compound  space group  case  method  remark  result
zinc-blende boron nitride  -  arsenic incorporated on the boron sublattice, neutral charge state, defect density 1×10²⁰ cm⁻³  PBEsol (partly with r²SCAN force constants) + T-matrix and Boltzmann transport  the same calculation in r2SCAN missed its lab check; from a small supercell, whose images affect the defect strongly  κ_lat at 300 K with the defects modeled as pure mass disorder 362 W/(m·K); lattice thermal conductivity κ_L at 300 K including only the force-constant perturbation of the defect 380 W/(m·K)
alpha-Al2O3  R-3c  interstitial Ni, charge +2, 2 unpaired electrons, no free-carrier scattering, 1e20 defects/cm³, averaged over directions  r²SCAN + T-matrix and Boltzmann transport  this method missed its lab check on dopants that give free carriers; the defect's scattering is probably a little low; leaves out scattering by the defect's spin or reorientation  lattice thermal conductivity at 300 K with a boundary scattering length of 20 nm 10.6 W/(m·K); lattice thermal conductivity at 300 K with a boundary scattering length of 100 nm 16.9 W/(m·K); lattice thermal conductivity at 300 K with a boundary scattering length of 1000 nm 25.2 W/(m·K)
α-gallium mononitride  -  bismuth incorporated on the gallium sublattice, direction-averaged, at a neutral defect density of 1e20 cm^-3  r²SCAN + T-matrix and Boltzmann transport  this method missed its lab check  lattice thermal conductivity at 300 K with a boundary scattering length of 20 nm 16.1 W/(m·K); lattice thermal conductivity at 300 K with a boundary scattering length of 100 nm 33.4 W/(m·K); lattice thermal conductivity at 300 K with a boundary scattering length of 1000 nm 52.3 W/(m·K)
monoclinic hafnium(IV) oxide  P2₁/c  zirconium incorporated on the hafnium sublattice, direction-averaged, at a neutral defect density of 1e20 cm^-3  HSE06 (partly with r²SCAN force constants) + T-matrix and Boltzmann transport  the same calculation in r2SCAN missed its lab check; the host's anharmonic force constants fit less well than usual  lattice thermal conductivity at 300 K with a boundary scattering length of 20 nm 5.23 W/(m·K); lattice thermal conductivity at 300 K with a boundary scattering length of 100 nm 8.14 W/(m·K); lattice thermal conductivity at 300 K with a boundary scattering length of 1000 nm 11.3 W/(m·K)
4H-carborundum  P6₃mc  lithium incorporated on the silicon sublattice, 1×10²⁰ cm⁻³ neutral defects on silicon k sites in 4H, 3 unpaired spins each, averaged over crystal directions  r²SCAN + T-matrix and Boltzmann transport  this method missed its lab check; leaves out scattering by the defect's spin or reorientation; the change in the bonds probably reaches beyond the atoms calculated  κ_lat at 300 K with the defects modeled as pure mass disorder 360 W/(m·K); lattice thermal conductivity κ_L at 300 K including only the force-constant perturbation of the defect 173 W/(m·K)
wurtzite AlN  P63mc  Mn on Al's site, charge +2, 2 unpaired electrons, no free-carrier scattering, 1e20 defects/cm³, averaged over directions  r²SCAN + T-matrix and Boltzmann transport  this method missed its lab check on dopants that give free carriers; the defect's scattering is probably a little low; leaves out scattering by the defect's spin or reorientation  lattice thermal conductivity κ_L at 300 K including only the force-constant perturbation of the defect 253 W/(m·K)
zinc-blende GaAs  F-43m  interstitial Mo, neutral, 1e20 defects/cm³  PBEsol (partly with r²SCAN force constants) + T-matrix and Boltzmann transport  the same calculation in r2SCAN missed its lab check; from a small supercell, whose images affect the defect strongly; the force constants are rough  lattice thermal conductivity at 300 K with a boundary scattering length of 20 nm 4.18 W/(m·K); lattice thermal conductivity at 300 K with a boundary scattering length of 100 nm 7.21 W/(m·K); lattice thermal conductivity at 300 K with a boundary scattering length of 1000 nm 11.9 W/(m·K)
wurtzite zinc monoxide  -  silicon incorporated on the zinc sublattice, 1E20 defects/cc, defect charge +2, free-carrier scattering off  PBEsol (partly with r²SCAN force constants) + T-matrix and Boltzmann transport  the same calculation in r2SCAN missed its lab check on dopants that give free carriers; the defect's scattering is probably a little low  lattice thermal conductivity perpendicular to the c axis at 300 K 32.7 W/(m·K); κ_ph(300 K) along c 35.1 W/(m·K)